compound, space group, system, method, remark, result
monoclinic zirconia, -, "Y–H complex (Y_Zr–H_i), charge 0", DFT (r2SCAN), such values missed their lab check, "initial-state O 1s core-level shift ΔE_B with respect to the perfect crystal for the atom at 1.1 Å from the defect centre 1.23 eV; oxygen 1s initial-state core-level shift (CLS) in binding energy with respect to the pristine crystal, for the one atom with the lower value among 2 inequivalent types 2.2 Å from the center of the defect -0.25 eV; initial-state chemical shift of the oxygen 1s binding energy, referenced to the perfect lattice, for the atom with the higher value of 2 distinct kinds lying 2.2 Å from the centre of the defect -0.17 eV; initial-state O 1s core-level shift ΔE_B with respect to the perfect crystal for the atom at 2.3 Å from the defect centre -0.27 eV; initial-state O 1s core-level shift ΔE_B with respect to the perfect crystal for the atom at 2.7 Å from the defect centre -0.27 eV; oxygen 1s initial-state core-level shift (CLS) in binding energy with respect to the pristine crystal, for the one atom with the lower value among 2 inequivalent types 3.1 Å from the center of the defect -0.01 eV"
"V_Ga close to the coherent Al0.5Ga0.5N/GaN(0001) heterointerface, Al0.5Ga0.5N strained to GaN", -, "1.0 Å into the GaN from interface 1, the Ga face, (0001), of GaN against Al0.5Ga0.5N, at a site bonded to 4 N", hybrid DFT (HSE06), one site in one model; this method missed its lab check, "A_iso(14N) of the atom with the highest spin population, q = 0 12.3 MHz"
monoclinic hafnium oxide, "P21/c, #14", "F–Sr complex (F_O–Sr_Hf), charge 0, spin 1/2, on the O site with 3 Hf at a mean 2.08 Å, about C1 symmetry, nucleus: Hf with 7 O at 1.97 to 2.32 Å, 2.1 Å from the atom with the most spin", hybrid DFT (HSE06), this charge is never the stable one, site spin magnetisation (Voronoi-cell integration) -0.013 electrons; atomic s spin population ρ_s (PAW sphere) -0.001 electrons; N_d↑ − N_d↓ in the atom's PAW sphere -0.012 electrons
unsupported monolayer h-BN, -, "one impact of a neutral 15 eV Ar atom, incident along the normal, on a line that passes 0.71 Å from B at the top and 0.73 Å from N at the top, slab at 0 K", r2SCAN molecular dynamics, "not checked against measurements; one trajectory, not a mean", kinetic energy E_k of Ar after scattering from the surface 1.21 eV; E_out/E_in for reflected Ar 8.0 %; final polar angle of the scattered Ar atom relative to the surface normal 10 °; angle between the incoming and outgoing velocity vectors of the reflected argon 170 °
PtAl2, Fm-3m, "Os on Al's site, rich limits set by the pure elements or spontaneous vacancies, ignoring other compounds", optB86b-vdW on r2SCAN geometries, not checked against measurements, "solution energy of Os under Pt-rich conditions, relative to bulk Os 1.42 eV; solution energy of Os under Al-rich conditions, relative to bulk Os 2.75 eV"
"Sn-doped m-ZrO2 (P21/c), 6.25 cat% Sn", -, "clamped to the polar phase's (111) plane at 0% biaxial strain, in its own lowest orientation, one quasi-random Zr30Sn2O64 cell", r2SCAN+rVV10, not checked against measurements; the monoclinic phase is strongly distorted, "mean strain-clamped static permittivity, electronic plus ionic 26.2; strain-clamped static permittivity along the film normal, long axis at ~55° and twofold axis at ~55° to the normal, normal within its acute angle 22.4; ⟨ε_∞⟩ 4.83; smallest principal value of ε_r^S (static) 16.6; intermediate principal static dielectric constant (strain-clamped) 24.3; highest principal static relative permittivity at constant strain 37.6"
amorphous In-Ga-Zn oxide (In:Ga:Zn = 1:2:1), -, "O atom (bonded to 2 In and 2 Ga; 2.84 Å from the defect) at an O vacancy holding one H (charge +1; as H on metal; the missing O was bonded to 1 In and 2 Ga; nearest metals Ga at 1.9 Å, In at 2.1 Å, Ga at 2.4 Å, Zn at 2.8 Å and In at 3.6 Å)", DFT (r2SCAN), "not checked against measurements; a learned potential made the glass; without the cell's charged background, about 0.2 eV higher per unit of positive charge; with the core hole its sign may differ", "O 1s BE shift (initial state only) vs. mean O BE of the defect-free film 0.48 eV; O 1s binding energy shift without final-state effects, relative to the same atom in the absence of the defect 0.18 eV"
reaction Al(iPr-amd)I* → AlI* + iPr-amd* on Al/Cu-terminated θ-CuAl2(101), -, "iPr-amd: N,N'-diisopropylacetamidinate", optB88-vdW//rev-vdW-DF2, the same calculation in rev-vdW-DF2 missed its lab check, activation barrier relative to the adsorbed reactant 1.25 eV
amorphous In-Zn oxide (In:Zn = 1:5), -, "Zn atom (bonded to 4 O at 1.93 to 2.01 Å) (the lower in coupling of 2 such), defect-free, quenched sample 4", LAK on r2SCAN geometries, such values missed their lab check; a learned potential made the glass, C_Q (e²qQ/h) of ⁶⁷Zn -11.0 MHz
MgF2(110) surface, -, "reaction MgI* + F* + HI(g) → MgI2* + HF(g) at a top Mg atom (originally bonded to 5 F), 1.58 nm² cell", rev-vdW-DF2//r2SCAN+rVV10, not checked against measurements; a state may be metastable, energy change on ligand uptake 1.37 eV
"α-AlF3(01-12), five-coordinated site", -, "reaction Al(tfac)2* + F* + Htfac(g) → Al(tfac)3* + HF(g) (tfac = trifluoroacetylacetonate) at a top Al atom (originally bonded to 5 F), 1.92 nm² cell", ωB97M-V//r2SCAN+rVV10, not checked against measurements; a state may be metastable; crowded by its periodic images, energy change on ligand uptake 1.20 eV
surface-bound atomic chlorine on titanium (0001), -, "1.9 Cl atoms/nm², most stable site", BEEF-vdW on rescaled rev-vdW-DF2 geometries, "the same calculation in rev-vdW-DF2 missed its lab check on pure metals; magnetic, but relaxed without spin", "E_ads (Cl, ref. HCl − ½ H2 gas), negative if exothermic -2.72 eV"
amorphous indium-gallium oxide (1:1 In:Ga), -, "O atom (bonded to 1 In and 2 Ga; 3.70 Å from the defect) at an O vacancy holding one H (charge -1; as H on metal; the missing O was bonded to 4 In; nearest metals In at 2.0 Å, In at 2.1 Å, In at 2.3 Å, In at 2.4 Å and In at 3.8 Å)", LAK on r2SCAN geometries, "such values missed their lab check; a learned potential made the glass; it may ionize in a larger cell; metals trap two of the electrons, and in HSE06 such forms are almost never as stable as charge +1", C_Q (e²qQ/h) of ¹⁷O 4.68 MHz
gas-phase protolysis MoO2(acac)2 + HN(CH3)2 → MoO2(N(CH3)2)(acac) + Hacac, -, "Hacac: acetylacetone (enol), acac: acetylacetonate", PBE0-D3(BJ)//ωB97X-D3(BJ), the same calculation in ωB97M-V missed its lab check on activation energies; the saddle lies below the separated products, H(TS) − H(separated reactants) at 298 K on the singlet (S = 0) surface 7.6 kJ mol⁻¹
"(2×1) Ge(100) with Cl on every dimer atom, one each, after 3.1 nm⁻² of the Cl is displaced by F", -, 1.28 nm² cell, r2SCAN+rVV10, this method missed its lab check on level shifts, HOMO level of the slab's upper half relative to vacuum -6.72 eV; LUMO level of the upper half of the slab relative to vacuum -5.38 eV
"CH2CHCHC adsorbed on the Al/Cu-terminated (001) surface of η2-CuAl, indexed with b < c < a", -, -, optB88-vdW//rev-vdW-DF2, the same calculation in rev-vdW-DF2 missed its lab check, formation energy relative to CH4(g) and H2(g) 4.43 eV